Calculated properties

Compound, Space group, Theory, Result
Rb3InBr4, I4/mmm, r2SCAN+rVV10, hole mass (in the ab plane) 0.36 m_e; hole mass (along c) 12 m_e
Ba2InAsO, P2_1/m, r2SCAN+rVV10, hole mass (at 6° from [101]) 1.1 m_e; hole mass (along b) 1.5 m_e; hole mass (at 21° from a) 3.3 m_e
MgTe, R3m, r2SCAN+rVV10, hole mass (in the ab plane) 1.5 m_e; hole mass (along c) 1.2 m_e
CuMnF6, R-3, r2SCAN+U, hole mass (in the ab plane) 2.0 m_e; hole mass (along c) 2.5 m_e
C13H12ClN3O3S, P-1, r2SCAN+rVV10, hole mass (at 17° from [101]) 14 m_e
LaInTe2, R3m, r2SCAN+rVV10, hole mass (in the ab plane) 0.28 m_e; hole mass (along c) 0.24 m_e
CdSnAsP, I2_12_12_1, r2SCAN+rVV10, hole mass (along c) 0.30 m_e; hole mass (along a) 0.36 m_e; hole mass (along b) 0.44 m_e
NaZn4AsP2, R-3m, r2SCAN, hole mass (in the ab plane) 0.38 m_e; hole mass (along c) 4.3 m_e
Cs2Ba3Cu2Sb2S10, C2/m, r2SCAN+rVV10, hole mass (along b) 1.7 m_e; hole mass (at 7° from [10−1]) 5.9 m_e; hole mass (at 25° from [101]) 11 m_e
barium zinc pyrovanadate (BaZnV2O7), P2_1/c, r2SCAN, hole mass (at 2° from a) 2.1 m_e; hole mass (at 2° from the normal to the ab plane) 20 m_e; hole mass (along b) 24 m_e
FrKH4, P1, r2SCAN, hole mass (at 14° from the normal to the bc plane) 1.4 m_e; hole mass (at 16° from c) 2.4 m_e; hole mass (at 6° from b) 3.4 m_e
Zr2Pt2AlSb, I-42d, r2SCAN, hole mass (in the ab plane) 1.6 m_e; hole mass (along c) 4.3 m_e
Na10O3Br4, I4/mmm, r2SCAN, hole mass (in the ab plane) 4.8 m_e
zinc phosphorus trisulfide (Zn2P2S6), R-3, r2SCAN+rVV10, hole mass (in the ab plane) 0.54 m_e
ZnAu2F8, P2_1/c, r2SCAN, hole mass (along b) 2.1 m_e; hole mass (at 31° from c) 9.0 m_e
CaSiP2, P4_12_12, r2SCAN, hole mass (in the ab plane) 1.1 m_e; hole mass (along c) 7.1 m_e